DFT results

compound, symmetry, case, method, remark, result
BaMgAl₃, I4̄m2, -, r2SCAN meta-GGA, without LO-TO splitting, highest Γ-point phonon frequency 309 1/cm
Ni₂AgCuAl₆, P3m1, -, GGA-PBEsol, -, ΔHf -0.4 eV atom⁻¹
VMnIrNi, Pmmm, -, PET-OMat-S (machine-learned potential), -, bulk modulus 151 GPa
Zr₄GeCdC₂, P6̄m2, -, PET-MAD-S 1.6 (machine-learned potential), -, modulus of rigidity (Hill average) 60.33 GPa; modulus of elasticity (Hill average) 154.6 GPa; c11 230.1 GPa; c12 59.77 GPa; c13 66.30 GPa; c33 217.0 GPa
chromium gallium carbide MAX phase, -, -, optB88-vdW, doubtful: it includes the strain energy of another functional's geometry, ΔHf -0.1 eV atom⁻¹
Na₆CdSn₂, C2/m, at 4 GPa, DFT-LDA, -, DOS within ~0.2 eV of EF 0.178 states/eV per atom
Au2InSn, R-3m, -, DFT-LDA, doubtful: it includes the strain energy of another functional's geometry, E − E(Pmmn) 93.07 meV per atom
MgZrTe2, P63/mmc, at 0.5 GPa, HSE06 hybrid DFT, -, change in cell volume -0.695 %
FePtPdNi, P2/m, -, DFT-LDA, -, DOS within ~0.2 eV of EF 1.022 states/eV per atom; mean carrier speed at the Fermi energy 2.972 10⁵ m/s; near-EF spin polarization -63.15 %; highest spin magnetic moment among all atomic sites 3.048 μB
discandium carbide (Sc₂C), P3̄m1, -2.25% biaxial strain in the (0001) plane, r²SCAN+rVV10, -, theoretical VBM–CBM gap 0.0 eV
Ta2Cr3Cu, R-3m, -, PET-OMat-S (machine-learned potential), -, modulus of rigidity (Hill average) 83.31 GPa; modulus of elasticity (Hill average) 221.3 GPa; c11 333.9 GPa; c12 190.7 GPa; c13 131.5 GPa; c33 362.6 GPa
Bi₂S₂Te, Immm, -, r2SCAN meta-GGA, -, volume per atom 33 A^3/atom
Fe₅NiPt₆, Immm, -, GGA-PBEsol, not the ground state, volume per atom 13 A^3/atom
Cs₂ThCl₆, Fm3̄m, -, GGA-PBEsol, -, bulk modulus 10 GPa
CoPt5, C2/m, -, EAM (force field), without LO-TO splitting, highest Γ-point phonon frequency 215 1/cm
MgTi₂C, R3̄m, -, PBEsol+DMFT, -, largest long-lived d-shell local moment in the paramagnetic state 0.098 μB; highest instantaneous on-site magnetic moment of the d electrons 1.588 μB; QP mass enhancement 1.104